formula & space group & system & theory & Ga-N bond length (most elongated bond of this type) under a tensile strain of 11.9% [Å] & Ga-N bond length (most elongated bond of this type) under a tensile strain of 12.5% [Å] & Ga-N bond length (most elongated bond of this type) under a tensile strain of 13.1% [Å] & Ga-N bond length (most elongated bond of this type) under a tensile strain of 13.8% [Å] & Ga-N bond length (most elongated bond of this type) under a tensile strain of 15% [Å] \\
\hline
GaN & P63mc & ordered alloy with Si on 1 of 8 Ga sites, wurtzite structure, neutral Ga7SiN8 cell of symmetry P3m1, in tension along [0001], other stresses relaxed & r²SCAN & 2.394 & 2.439 & 2.490 & 2.550 & 2.669 \\